DFT results

Q: What does r2SCAN meta-GGA give for an O atom (bonded to 2 In and 2 Zn; 3.75 Å from the defect) at interstitial H (charge +1; as a hydroxyl; nearest metals In at 2.8 Å, Zn at 2.9 Å, In at 3.0 Å, Zn at 3.0 Å and In at 3.1 Å) in InGaZnO4 (amorphous, low density, 5.24 g/cm³) (remark: such values missed their lab check; a learned potential made the glass; includes a lasting rearrangement of the glass)?
A: The ¹⁷O C_Q is 3.06 MHz and the quadrupole asymmetry parameter η is 0.56.